With PBEsol, we obtain for the (11-20) face of rhombohedral Co<sub>2</sub>Cu<sub>5</sub> intermetallic [R-3m, rhombohedral] (3.7 Å thick layer) (remark: doubtful) a density of electronic states g(E) within roughly 0.2 eV on either side of the Fermi level of 0.519 states/eV per atom and a spin polarisation near the Fermi level of -45.39 %.
With AM05, we obtain for the (110) face of tetragonal barium chromium oxide (BaCrO<sub>4</sub>) [I4<sub>1</sub>/amd, tetragonal] (11.1 Å thick layer) an electron affinity of 3.92 eV.
With HSE06, we obtain for the (010) face of orthorhombic Pb<sub>3</sub>SeTe<sub>2</sub> [Pmmn, orthorhombic] (6.4 Å thick layer) an electron affinity of 3.08 eV.
Calculations on the (001) face of tetragonal CeTeCl [P4/nmm, tetragonal] (8.1 Å thick layer) with LDA yield a magnetic moment per atom of 0.33 μ_B/atom.